First-principles data

Zr2Ge (space group I4/mcm) by rev-vdW-DF2 -> density of states within about 0.2 eV of the Fermi level 0.514 states/eV per atom